Within PBEsol, willemite-II trisilicon tetranitride (space group I-43d) is found to have a relative total energy (P63/m phase taken as zero) of 84.05 meV/atom.